DFT results

evGW0@r2SCAN run on Ga7Te10 in R32 finished: computed largest spacing between adjacent energy levels near the Fermi level = 1.829 eV, computed HOMO-LUMO energy gap ΔEHL = 1.829 eV
HSE12 run on In3Al2P4As in Imm2, (100) surface, 8.1 Å film finished: computed VBM–CBM gap = 2.2 eV
PBEsol run on Ta2Cr in I4/mmm finished: lowest zone-center optical phonon frequency (negative if imaginary) = 134.9 cm-1
r2SCAN run on WIr3Co2, slab cut parallel to the (110) plane, approximately 8 Å thick, indexed in the ordered unit cell, with Ru on the outermost Co sites finished: N(E) within ~0.2 eV of EF = 1.108 states/eV per atom, electron spin polarization in an energy window around EF = -12.63 %, maximum local spin moment = 1.834 Bohr magnetons